Calculated properties

1. a free-standing (100) film of 6 cation layers cut from antipolar orthorhombic (Pbca) HfO2, indexed on a 10.0 × 5.2 × 5.0 Å cell, with 1 NH3 taken up on each face per 26 Å² cell: HSE06 on r2SCAN+rVV10 geometries (remark: not checked against measurements; sensitive to the arrangement of H; the k-mesh can miss a band edge) ionisation energy (mean of both faces) 6.12 eV, electron affinity (mean of both faces) 0.80 eV, calculated band gap (counting any surface states) 5.33 eV
2. free-standing (001) slab of polar orthorhombic (Pca21) Hf₀.₅Zr₀.₅O₂ with 6 cation layers, polar axis along c, alternating Hf and Zr planes, 2 H₂O adsorbed on each surface and 1 H⁺ transferred from the positive to the negative surface per 26 Å² cell: one-shot HSE06 on r2SCAN+rVV10 orbitals and geometries (remark: this method missed its lab check; sensitive to the arrangement of H; the k-mesh can miss a band edge) ionisation energy (from the bulk band edge, polarization's positive face) 6.77 eV, ionisation energy (from the bulk band edge, polarization's negative face) 6.23 eV
3. a free-standing (010) film of 12 cation layers cut from polar orthorhombic (Pca21) ZrO2, polar axis c, bare: one-shot HSE06 on r2SCAN+rVV10 orbitals and geometries (remark: this method missed its lab check; the k-mesh can miss a band edge) ionisation energy (from the bulk band edge, mean of both faces) 8.29 eV
4. free-standing (0001) film of 5 cation layers cut from layered hexagonal (P63/mmc) ZnO, indexed with a = 3.4 Å, b = 3.4 Å, c = 4.4 Å, no adsorbates: r2SCAN+rVV10 (remark: the same calculation in HSE06 missed its lab check; the k-mesh can miss a band edge) ionisation energy (from the bulk band edge, mean of both faces) 5.69 eV